First-principles data

[r2SCAN + transition-state theory] H at an interstitial site in amorphous Ga-Zn oxide (Ga:Zn = 5:1 at. ratio), sample #7, 174 atoms (remark: a learned potential made the glass; not checked against measurements): ratio of the proton's diffusivity to the deuteron's (at 100 °C) = 1.8, ratio of the proton's diffusivity to the deuteron's (at 200 °C) = 1.6
[r2SCAN + transition-state theory] H at an interstitial site in amorphous In-Hf oxide (In:Hf = 5:1 at. ratio), sample #1, 155 atoms (remark: a learned potential made the glass; not checked against measurements): ratio of the proton's diffusivity to the deuteron's (at 100 °C) = 4.9, ratio of the proton's diffusivity to the deuteron's (at 200 °C) = 3.1, ratio of the proton's diffusivity to the deuteron's (at 300 °C) = 2.4, ratio of the proton's diffusivity to the deuteron's (at 400 °C) = 2.0